DFT (r2SCAN) gives Co2Cu2Ag3Al [P4mm] (remark: doubtful: the cell and its end members may not have kept one structure) a mixing enthalpy with respect to Pmm2 Co₂Cu₅Al and Pmm2 Co₂Ag₅Al of 61.33 meV atom⁻¹.
EAM (force field) predicts that Co₂CuAg₄Al [P4mm] (remark: doubtful: the cell and its end members may not have kept one structure) has a mixing enthalpy with respect to Pmm2 Co₂Cu₅Al and Pmm2 Co₂Ag₅Al of 25.23 meV atom⁻¹.
DFT (r2SCAN) gives Co₂Cu₄AgAl [Pmm2] (remark: doubtful: the cell and its end members may not have kept one structure) a mixing enthalpy with respect to Pmm2 Co₂Cu₅Al and Pmm2 Co₂Ag₅Al of 32.70 meV atom⁻¹.